Simulation summary

HSE06 hybrid DFT predicts that BeZn2STe2 [P6_3mc, hexagonal] (ε_biax = -1.5% in the (11-20) plane) has a theoretical E_g^dir of 1.441 eV, a ΔE vs. the undeformed cell of 4.074 meV atom⁻¹ and a mean in-plane stress σ_∥ (positive = tensile) of -1.847 GPa.
rSCAN predicts that YScTe [P4/nmm, tetragonal] (remark: doubtful: it includes the strain energy of another functional's geometry) has an E_form of -1.03 eV per atom.
GGA-PBEsol gives barium indium oxide [I-42m, tetragonal] an E_form of -2.07 eV per atom.
GGA-PBEsol gives CsRbSe [F-43m, cubic] a theoretical E_g^dir of 2.317 eV.
r²SCAN+D3(BJ) predicts that ZrTiSe5S [Pm, monoclinic] has a highest Γ-point phonon frequency of the simulation cell of 444.2 cm^-1 and a mixing energy relative to ZrTiS6 and ZrTiSe6 in the Pm structure of 10.38 meV atom⁻¹.
PET-OMat-S (machine-learned potential) predicts that kotulskite (palladium monotelluride) ((0001) plane strained biaxially by +1%, remaining dimensions unchanged) has a ΔE vs. the undeformed cell of 2.882 meV atom⁻¹ and a mean in-plane stress σ_∥ (positive = tensile) of 2.058 GPa.
MACE-MPA-0 (machine-learned potential) gives SrCaPt3Zn [R3m] (+0.75% uniaxial strain along [1-100]) a ΔE vs. the undeformed cell of 0.433 meV atom⁻¹ and a uniaxial stress (+ tensile, − compressive) of 0.934 GPa.
GGA-PBEsol gives InAl3As2Sb2 [Cm, monoclinic] (remark: doubtful) an orientationally averaged electronic relative permittivity ε_r,∞ of 12.09 and a long-wavelength index of refraction (isotropic average) of 3.477.
r2SCAN meta-GGA gives AgNa2LaI6 [R3, rhombohedral] a static dielectric constant of 9.9.
GGA-PBEsol predicts that KLi2F3 [Immm] (+0.8% biaxial strain in the (010) plane) has a mean atomic volume of 11.6 A^3/atom.
DFT-LDA gives GaClBr2 [P1] (remark: doubtful: it includes the strain energy of another functional's geometry) an E_form of -1.19 eV per atom.
GGA-PBEsol predicts that Zr2Hf2CoIrSi4 [C222, orthorhombic] (with the lattice vectors of Zr2Ta2CoIrSi4) has a lowest optical phonon frequency at Γ (imaginary shown as negative) of 47.73 cm^-1.
GGA-PBEsol gives SrPtWO6 [P312, trigonal] a reciprocal of the direction-averaged inverse hole effective mass of 1.572 m0, an isotropic shear modulus μ (Hill approximation) of 38.71 GPa, a polycrystalline Young's modulus (Hill) of 102.9 GPa, a C11 of 194.8 GPa and a C12 of 108.4 GPa.
mBEEF predicts that Ca2AgAuP2 [C2/m, monoclinic] (remark: doubtful: it includes the strain energy of another functional's geometry) has a mixing energy relative to CaAuP and CaAgP in the P63/mmc structure of 5.630 meV atom⁻¹.
GGA-PBEsol predicts that Mg3CaO4 [Pmmm, orthorhombic] has an isotropic shear modulus μ (Hill approximation) of 104.8 GPa, a polycrystalline Young's modulus (Hill) of 253.2 GPa, a Hill-averaged Poisson ratio of 0.208, an isotropic aggregate V_P of 9.015 km s⁻¹ and a transverse sound velocity v_t of the polycrystalline aggregate of 5.475 km s⁻¹.
PBEsol+SOC predicts that Ni5Li [P4/mmm, tetragonal] has a magnetization M of 0.45 μB/atom.